Calculated properties

At the r2SCAN level, an extra C atom in amorphous Ti35Al15N50 (in one cell, at the most stable site, with nearby atoms Al 1.91, Ti 2.04, Ti 2.07, Ti 2.14, Ti 2.32 Å away, without zero-point energy) (remark: not checked against measurements; a site's energy may be too low, if the glass itself settled; a most stable site has a host atom moved to another place, and a lower one may have been missed; a learned potential made the glass) shows a solution energy at the most stable site (per atom, from diamond) of -0.53 eV.

At the vdW-DF2 level, O2 adsorbed on the bare (100) facet of Ni (molecular adsorption, coverage 1.04 nm⁻²) (remark: at best metastable, as a reacted form is lower in r2SCAN+rVV10) shows a shortest bond from adsorbate O to surface Ni of 2.12 Å.